DFT results

rSCAN gives an atomically thin sheet of S2Si [P4_2/nmc] (2 layers) an electron effective mass m* of 0.28 m_e.

PBEsol predicts that S3Y2 [Pbcn] has a bulk modulus B of 76 GPa.

r2SCAN+rVV10 gives a (101)-oriented surface of L10 FeNi (12.3 Å film) a vacuum work function of 5.01 eV.

LDA gives a (0001)-oriented surface of gray antimony (Sb) (7.4 Å film) a vacuum work function of 4.62 eV. In the lab, Sb (rhombohedral, R-3m) shows a work function of 4.6 eV.